We ran binary-encounter-Bethe (BEB) theory on G0W0 levels//ωB97X-D3(BJ) on gaseous HNiPr2 (name: diisopropylamine) (remark: not checked against measurements) and found that its electron-impact ionisation rate coefficient for Maxwellian electrons at kT = 2 eV is 4.2e-16 m³/s, its electron-impact ionisation rate coefficient for Maxwellian electrons at kT = 3 eV is 3.6e-15 m³/s, its electron-impact ionisation rate coefficient for Maxwellian electrons at kT = 5 eV is 2.5e-14 m³/s and its electron-impact ionisation rate coefficient for Maxwellian electrons at kT = 10 eV is 1.4e-13 m³/s.
When gaseous CN (name: cyano radical) is calculated with binary-encounter-Bethe (BEB) theory on G0W0 levels//ωB97X-D3(BJ) (remark: not checked against measurements), the electron-impact ionisation rate coefficient for Maxwellian electrons at kT = 2 eV is 1.7e-17 m³/s, the electron-impact ionisation rate coefficient for Maxwellian electrons at kT = 3 eV is 2.5e-16 m³/s, the electron-impact ionisation rate coefficient for Maxwellian electrons at kT = 5 eV is 2.5e-15 m³/s and the electron-impact ionisation rate coefficient for Maxwellian electrons at kT = 10 eV is 1.7e-14 m³/s.
We ran binary-encounter-Bethe (BEB) theory on G0W0 levels//ωB97X-D3(BJ) on gaseous Sb(OEt)3 (name: triethoxoantimony) (remark: not checked against measurements) and found that its electron-impact ionisation rate coefficient for Maxwellian electrons at kT = 2 eV is 5.2e-16 m³/s, its electron-impact ionisation rate coefficient for Maxwellian electrons at kT = 3 eV is 4.6e-15 m³/s, its electron-impact ionisation rate coefficient for Maxwellian electrons at kT = 5 eV is 3.3e-14 m³/s and its electron-impact ionisation rate coefficient for Maxwellian electrons at kT = 10 eV is 1.8e-13 m³/s.
When gaseous PtOF (name: fluorooxoplatinum) is calculated with binary-encounter-Bethe (BEB) theory on G0W0 levels//ωB97X-D3(BJ) (remark: not checked against measurements; a ground state's spin is unsure), the electron-impact ionisation rate coefficient for Maxwellian electrons at kT = 2 eV is 1.1e-16 m³/s, the electron-impact ionisation rate coefficient for Maxwellian electrons at kT = 3 eV is 1.1e-15 m³/s, the electron-impact ionisation rate coefficient for Maxwellian electrons at kT = 5 eV is 8.8e-15 m³/s and the electron-impact ionisation rate coefficient for Maxwellian electrons at kT = 10 eV is 5.1e-14 m³/s.
We ran binary-encounter-Bethe (BEB) theory on Hartree-Fock orbitals with an ωB97M-V threshold on gaseous AsH(NEt2)2 (name: bis(diethylamino)arsine) (remark: not checked against measurements) and found that its electron-impact ionisation rate coefficient for Maxwellian electrons at kT = 2 eV is 8.9e-16 m³/s, its electron-impact ionisation rate coefficient for Maxwellian electrons at kT = 3 eV is 6.1e-15 m³/s, its electron-impact ionisation rate coefficient for Maxwellian electrons at kT = 5 eV is 3.8e-14 m³/s and its electron-impact ionisation rate coefficient for Maxwellian electrons at kT = 10 eV is 2e-13 m³/s.
We ran binary-encounter-Bethe (BEB) theory on G0W0 levels//ωB97X-D3(BJ) on gaseous TiO(OH) (name: hydroxooxotitanium) (remark: not checked against measurements) and found that its electron-impact ionisation rate coefficient for Maxwellian electrons at kT = 2 eV is 3.2e-16 m³/s, its electron-impact ionisation rate coefficient for Maxwellian electrons at kT = 3 eV is 2.2e-15 m³/s, its electron-impact ionisation rate coefficient for Maxwellian electrons at kT = 5 eV is 1.3e-14 m³/s and its electron-impact ionisation rate coefficient for Maxwellian electrons at kT = 10 eV is 6e-14 m³/s.
We ran binary-encounter-Bethe (BEB) theory on G0W0 levels//ωB97X-D3(BJ) on gaseous AlMe2(SMe) (name: (methanethiolato)dimethylaluminium) (remark: not checked against measurements) and found that its electron-impact ionisation rate coefficient for Maxwellian electrons at kT = 2 eV is 5.9e-16 m³/s, its electron-impact ionisation rate coefficient for Maxwellian electrons at kT = 3 eV is 4.5e-15 m³/s, its electron-impact ionisation rate coefficient for Maxwellian electrons at kT = 5 eV is 2.7e-14 m³/s and its electron-impact ionisation rate coefficient for Maxwellian electrons at kT = 10 eV is 1.3e-13 m³/s.
When gaseous ZnEt(NHtBu) (name: (tert-butylamido)(ethyl)zinc) is calculated with binary-encounter-Bethe (BEB) theory on G0W0 levels//ωB97X-D3(BJ) (remark: not checked against measurements), the electron-impact ionisation rate coefficient for Maxwellian electrons at kT = 2 eV is 6.8e-16 m³/s, the electron-impact ionisation rate coefficient for Maxwellian electrons at kT = 3 eV is 5e-15 m³/s, the electron-impact ionisation rate coefficient for Maxwellian electrons at kT = 5 eV is 3.1e-14 m³/s and the electron-impact ionisation rate coefficient for Maxwellian electrons at kT = 10 eV is 1.6e-13 m³/s.
When gaseous Hdmap (name: 1-dimethylamino-2-propanol) is calculated with binary-encounter-Bethe (BEB) theory on G0W0 levels//ωB97X-D3(BJ) (remark: not checked against measurements), the electron-impact ionisation rate coefficient for Maxwellian electrons at kT = 2 eV is 3.6e-16 m³/s, the electron-impact ionisation rate coefficient for Maxwellian electrons at kT = 3 eV is 3.1e-15 m³/s, the electron-impact ionisation rate coefficient for Maxwellian electrons at kT = 5 eV is 2.1e-14 m³/s and the electron-impact ionisation rate coefficient for Maxwellian electrons at kT = 10 eV is 1.2e-13 m³/s.
We ran binary-encounter-Bethe (BEB) theory on Hartree-Fock orbitals with an ωB97M-V threshold on gaseous TiPh(OMe)3 (name: trimethoxo(phenyl)titanium) (remark: not checked against measurements) and found that its electron-impact ionisation rate coefficient for Maxwellian electrons at kT = 2 eV is 8.9e-16 m³/s, its electron-impact ionisation rate coefficient for Maxwellian electrons at kT = 3 eV is 6.1e-15 m³/s, its electron-impact ionisation rate coefficient for Maxwellian electrons at kT = 5 eV is 3.7e-14 m³/s and its electron-impact ionisation rate coefficient for Maxwellian electrons at kT = 10 eV is 1.9e-13 m³/s.
We ran binary-encounter-Bethe (BEB) theory on G0W0 levels//ωB97X-D3(BJ) on gaseous GaCl2(SMe) (name: dichloro(methanethiolato)gallium) (remark: not checked against measurements) and found that its electron-impact ionisation rate coefficient for Maxwellian electrons at kT = 2 eV is 3.6e-16 m³/s, its electron-impact ionisation rate coefficient for Maxwellian electrons at kT = 3 eV is 3.3e-15 m³/s, its electron-impact ionisation rate coefficient for Maxwellian electrons at kT = 5 eV is 2.2e-14 m³/s and its electron-impact ionisation rate coefficient for Maxwellian electrons at kT = 10 eV is 1.2e-13 m³/s.
When gaseous Ir(chd) (name: (1,3-cyclohexadiene)iridium) is calculated with binary-encounter-Bethe (BEB) theory on G0W0 levels//ωB97X-D3(BJ) (remark: not checked against measurements), the electron-impact ionisation rate coefficient for Maxwellian electrons at kT = 2 eV is 2.4e-15 m³/s, the electron-impact ionisation rate coefficient for Maxwellian electrons at kT = 3 eV is 1.2e-14 m³/s, the electron-impact ionisation rate coefficient for Maxwellian electrons at kT = 5 eV is 5.2e-14 m³/s and the electron-impact ionisation rate coefficient for Maxwellian electrons at kT = 10 eV is 2.1e-13 m³/s.
When gaseous CHF=CH (name: 2-fluorovinyl radical) is calculated with binary-encounter-Bethe (BEB) theory on G0W0 levels//ωB97X-D3(BJ) (remark: not checked against measurements), the electron-impact ionisation rate coefficient for Maxwellian electrons at kT = 2 eV is 8.9e-17 m³/s, the electron-impact ionisation rate coefficient for Maxwellian electrons at kT = 3 eV is 8e-16 m³/s, the electron-impact ionisation rate coefficient for Maxwellian electrons at kT = 5 eV is 5.7e-15 m³/s and the electron-impact ionisation rate coefficient for Maxwellian electrons at kT = 10 eV is 3.3e-14 m³/s.
We ran binary-encounter-Bethe (BEB) theory on G0W0 levels//ωB97X-D3(BJ) on gaseous InCl2(Me-amd) (name: dichloro(N,N'-dimethylacetamidinato)indium) (remark: not checked against measurements) and found that its electron-impact ionisation rate coefficient for Maxwellian electrons at kT = 2 eV is 6.4e-16 m³/s, its electron-impact ionisation rate coefficient for Maxwellian electrons at kT = 3 eV is 5.3e-15 m³/s, its electron-impact ionisation rate coefficient for Maxwellian electrons at kT = 5 eV is 3.4e-14 m³/s and its electron-impact ionisation rate coefficient for Maxwellian electrons at kT = 10 eV is 1.8e-13 m³/s.
We ran binary-encounter-Bethe (BEB) theory on G0W0 levels//ωB97X-D3(BJ) on gaseous SnMe3(dmae) (name: (2-dimethylaminoethoxo)trimethyltin) (remark: not checked against measurements) and found that its electron-impact ionisation rate coefficient for Maxwellian electrons at kT = 2 eV is 7.9e-16 m³/s, its electron-impact ionisation rate coefficient for Maxwellian electrons at kT = 3 eV is 6.2e-15 m³/s, its electron-impact ionisation rate coefficient for Maxwellian electrons at kT = 5 eV is 4e-14 m³/s and its electron-impact ionisation rate coefficient for Maxwellian electrons at kT = 10 eV is 2.1e-13 m³/s.
When gaseous Mg(NMe2) (name: (dimethylamido)magnesium) is calculated with binary-encounter-Bethe (BEB) theory on G0W0 levels//ωB97X-D3(BJ) (remark: not checked against measurements), the electron-impact ionisation rate coefficient for Maxwellian electrons at kT = 2 eV is 1.3e-15 m³/s, the electron-impact ionisation rate coefficient for Maxwellian electrons at kT = 3 eV is 6.7e-15 m³/s, the electron-impact ionisation rate coefficient for Maxwellian electrons at kT = 5 eV is 2.9e-14 m³/s and the electron-impact ionisation rate coefficient for Maxwellian electrons at kT = 10 eV is 1.1e-13 m³/s.
We ran binary-encounter-Bethe (BEB) theory on G0W0 levels//ωB97X-D3(BJ) on gaseous H2 (name: hydrogen) (remark: not checked against measurements) and found that its electron-impact ionisation rate coefficient for Maxwellian electrons at kT = 2 eV is 3e-18 m³/s, its electron-impact ionisation rate coefficient for Maxwellian electrons at kT = 3 eV is 5.9e-17 m³/s, its electron-impact ionisation rate coefficient for Maxwellian electrons at kT = 5 eV is 7e-16 m³/s and its electron-impact ionisation rate coefficient for Maxwellian electrons at kT = 10 eV is 5.3e-15 m³/s.
We ran binary-encounter-Bethe (BEB) theory on G0W0 levels//ωB97X-D3(BJ) on gaseous Hf(EtCp)(NMe2)3 (name: tris(dimethylamido)(ethylcyclopentadienyl)hafnium) (remark: not checked against measurements) and found that its electron-impact ionisation rate coefficient for Maxwellian electrons at kT = 2 eV is 2.4e-15 m³/s, its electron-impact ionisation rate coefficient for Maxwellian electrons at kT = 3 eV is 1.5e-14 m³/s, its electron-impact ionisation rate coefficient for Maxwellian electrons at kT = 5 eV is 7.9e-14 m³/s and its electron-impact ionisation rate coefficient for Maxwellian electrons at kT = 10 eV is 3.7e-13 m³/s.
We ran binary-encounter-Bethe (BEB) theory on G0W0 levels//ωB97X-D3(BJ) on gaseous BF(OH2) (name: aquafluoroboron) (remark: not checked against measurements) and found that its electron-impact ionisation rate coefficient for Maxwellian electrons at kT = 2 eV is 9.4e-17 m³/s, its electron-impact ionisation rate coefficient for Maxwellian electrons at kT = 3 eV is 8.3e-16 m³/s, its electron-impact ionisation rate coefficient for Maxwellian electrons at kT = 5 eV is 5.8e-15 m³/s and its electron-impact ionisation rate coefficient for Maxwellian electrons at kT = 10 eV is 3.3e-14 m³/s.
We ran binary-encounter-Bethe (BEB) theory on G0W0 levels//ωB97X-D3(BJ) on gaseous InCpCl2 (name: dichloro(cyclopentadienyl)indium) (remark: not checked against measurements) and found that its electron-impact ionisation rate coefficient for Maxwellian electrons at kT = 2 eV is 6.6e-16 m³/s, its electron-impact ionisation rate coefficient for Maxwellian electrons at kT = 3 eV is 5.2e-15 m³/s, its electron-impact ionisation rate coefficient for Maxwellian electrons at kT = 5 eV is 3.2e-14 m³/s and its electron-impact ionisation rate coefficient for Maxwellian electrons at kT = 10 eV is 1.6e-13 m³/s.
We ran binary-encounter-Bethe (BEB) theory on G0W0 levels//ωB97X-D3(BJ) on gaseous SiH2BrI (name: bromoiodosilane) (remark: not checked against measurements) and found that its electron-impact ionisation rate coefficient for Maxwellian electrons at kT = 2 eV is 4.9e-16 m³/s, its electron-impact ionisation rate coefficient for Maxwellian electrons at kT = 3 eV is 4e-15 m³/s, its electron-impact ionisation rate coefficient for Maxwellian electrons at kT = 5 eV is 2.4e-14 m³/s and its electron-impact ionisation rate coefficient for Maxwellian electrons at kT = 10 eV is 1.1e-13 m³/s.
When gaseous AlMe(OH)2 (name: dihydroxo(methyl)aluminium) is calculated with binary-encounter-Bethe (BEB) theory on G0W0 levels//ωB97X-D3(BJ) (remark: not checked against measurements), the electron-impact ionisation rate coefficient for Maxwellian electrons at kT = 2 eV is 1.4e-16 m³/s, the electron-impact ionisation rate coefficient for Maxwellian electrons at kT = 3 eV is 1.4e-15 m³/s, the electron-impact ionisation rate coefficient for Maxwellian electrons at kT = 5 eV is 1.1e-14 m³/s and the electron-impact ionisation rate coefficient for Maxwellian electrons at kT = 10 eV is 6.3e-14 m³/s.
We ran binary-encounter-Bethe (BEB) theory on Hartree-Fock orbitals with an ωB97M-V threshold on gaseous Rh(NH2)3 (name: triamidorhodium) (remark: not checked against measurements) and found that its electron-impact ionisation rate coefficient for Maxwellian electrons at kT = 2 eV is 5.6e-16 m³/s, its electron-impact ionisation rate coefficient for Maxwellian electrons at kT = 3 eV is 3.6e-15 m³/s, its electron-impact ionisation rate coefficient for Maxwellian electrons at kT = 5 eV is 2e-14 m³/s and its electron-impact ionisation rate coefficient for Maxwellian electrons at kT = 10 eV is 9.6e-14 m³/s.
We ran binary-encounter-Bethe (BEB) theory on G0W0 levels//ωB97X-D3(BJ) on gaseous Ti(NH2)3(NMe2) (name: triamido(dimethylamido)titanium) (remark: not checked against measurements) and found that its electron-impact ionisation rate coefficient for Maxwellian electrons at kT = 2 eV is 9.2e-16 m³/s, its electron-impact ionisation rate coefficient for Maxwellian electrons at kT = 3 eV is 6.2e-15 m³/s, its electron-impact ionisation rate coefficient for Maxwellian electrons at kT = 5 eV is 3.5e-14 m³/s and its electron-impact ionisation rate coefficient for Maxwellian electrons at kT = 10 eV is 1.6e-13 m³/s.
When gaseous Ru(Me-amd)2(CO) (name: carbonylbis(N,N'-dimethylacetamidinato)ruthenium) is calculated with binary-encounter-Bethe (BEB) theory on G0W0 levels//ωB97X-D3(BJ) (remark: not checked against measurements), the electron-impact ionisation rate coefficient for Maxwellian electrons at kT = 2 eV is 2.6e-15 m³/s, the electron-impact ionisation rate coefficient for Maxwellian electrons at kT = 3 eV is 1.4e-14 m³/s, the electron-impact ionisation rate coefficient for Maxwellian electrons at kT = 5 eV is 7.2e-14 m³/s and the electron-impact ionisation rate coefficient for Maxwellian electrons at kT = 10 eV is 3.3e-13 m³/s.
When gaseous GeF(NH2) (name: amidofluorogermanium) is calculated with binary-encounter-Bethe (BEB) theory on G0W0 levels//ωB97X-D3(BJ) (remark: not checked against measurements), the electron-impact ionisation rate coefficient for Maxwellian electrons at kT = 2 eV is 1.7e-16 m³/s, the electron-impact ionisation rate coefficient for Maxwellian electrons at kT = 3 eV is 1.4e-15 m³/s, the electron-impact ionisation rate coefficient for Maxwellian electrons at kT = 5 eV is 9.2e-15 m³/s and the electron-impact ionisation rate coefficient for Maxwellian electrons at kT = 10 eV is 4.8e-14 m³/s.
We ran binary-encounter-Bethe (BEB) theory on G0W0 levels//ωB97X-D3(BJ) on gaseous MnCl2 (name: manganese dichloride) (remark: not checked against measurements) and found that its electron-impact ionisation rate coefficient for Maxwellian electrons at kT = 2 eV is 2e-16 m³/s, its electron-impact ionisation rate coefficient for Maxwellian electrons at kT = 3 eV is 2e-15 m³/s, its electron-impact ionisation rate coefficient for Maxwellian electrons at kT = 5 eV is 1.4e-14 m³/s and its electron-impact ionisation rate coefficient for Maxwellian electrons at kT = 10 eV is 7.3e-14 m³/s.
We ran binary-encounter-Bethe (BEB) theory on G0W0 levels//ωB97X-D3(BJ) on gaseous ZrCpBr2 (name: dibromo(cyclopentadienyl)zirconium) (remark: not checked against measurements) and found that its electron-impact ionisation rate coefficient for Maxwellian electrons at kT = 2 eV is 1.3e-15 m³/s, its electron-impact ionisation rate coefficient for Maxwellian electrons at kT = 3 eV is 8.3e-15 m³/s, its electron-impact ionisation rate coefficient for Maxwellian electrons at kT = 5 eV is 4.6e-14 m³/s and its electron-impact ionisation rate coefficient for Maxwellian electrons at kT = 10 eV is 2.1e-13 m³/s.
We ran binary-encounter-Bethe (BEB) theory on G0W0 levels//ωB97X-D3(BJ) on gaseous Si(OEt)2 (name: diethoxosilicon) (remark: not checked against measurements) and found that its electron-impact ionisation rate coefficient for Maxwellian electrons at kT = 2 eV is 4.1e-16 m³/s, its electron-impact ionisation rate coefficient for Maxwellian electrons at kT = 3 eV is 3.4e-15 m³/s, its electron-impact ionisation rate coefficient for Maxwellian electrons at kT = 5 eV is 2.3e-14 m³/s and its electron-impact ionisation rate coefficient for Maxwellian electrons at kT = 10 eV is 1.2e-13 m³/s.
When gaseous Ga(acac)2 (name: bis(acetylacetonato)gallium) is calculated with binary-encounter-Bethe (BEB) theory on G0W0 levels//ωB97X-D3(BJ) (remark: not checked against measurements), the electron-impact ionisation rate coefficient for Maxwellian electrons at kT = 2 eV is 2.1e-15 m³/s, the electron-impact ionisation rate coefficient for Maxwellian electrons at kT = 3 eV is 1e-14 m³/s, the electron-impact ionisation rate coefficient for Maxwellian electrons at kT = 5 eV is 5.1e-14 m³/s and the electron-impact ionisation rate coefficient for Maxwellian electrons at kT = 10 eV is 2.4e-13 m³/s.
We ran binary-encounter-Bethe (BEB) theory on Hartree-Fock orbitals with an ωB97M-V threshold on gaseous La(NH2)(OiPr)2 (name: amidodiisopropoxolanthanum) (remark: not checked against measurements) and found that its electron-impact ionisation rate coefficient for Maxwellian electrons at kT = 2 eV is 6.6e-16 m³/s, its electron-impact ionisation rate coefficient for Maxwellian electrons at kT = 3 eV is 5.1e-15 m³/s, its electron-impact ionisation rate coefficient for Maxwellian electrons at kT = 5 eV is 3.3e-14 m³/s and its electron-impact ionisation rate coefficient for Maxwellian electrons at kT = 10 eV is 1.8e-13 m³/s.
We ran binary-encounter-Bethe (BEB) theory on G0W0 levels//ωB97X-D3(BJ) on gaseous Ni(CO)2(thf) (name: dicarbonyl(tetrahydrofuran)nickel) (remark: not checked against measurements) and found that its electron-impact ionisation rate coefficient for Maxwellian electrons at kT = 2 eV is 1.1e-15 m³/s, its electron-impact ionisation rate coefficient for Maxwellian electrons at kT = 3 eV is 5.8e-15 m³/s, its electron-impact ionisation rate coefficient for Maxwellian electrons at kT = 5 eV is 3.1e-14 m³/s and its electron-impact ionisation rate coefficient for Maxwellian electrons at kT = 10 eV is 1.5e-13 m³/s.